DFT results

BEEF-vdW run on Ag2WS4 [I-42m], on the lattice of Ag2WSe4 (remark: doubtful: it relaxed to a cell whose proportions differ from the given one's by over 8%) finished: frequency of the lowest Γ-point optical mode (negative values denote imaginary frequencies) = 36.16 1/cm
PBEsol+D3(BJ) run on Ba2Ga3Sn [Pmm2] finished: atomic volume = 28.0 A^3/atom